DFT results

the reaction AlCl3I* → AlCl2I* + Cl* on Al/Cu-terminated θ-CuAl2(101)
functional: rev-vdW-DF2
breaking Al-Cl bond distance at the TS: 2.83 Å
imaginary frequency of the transition state (magnitude, rigid slab): 57 1/cm
q$_{Bader}$(ads) at the TS: -1.14 e
zero-point energy contribution to the forward activation barrier: 0.00 eV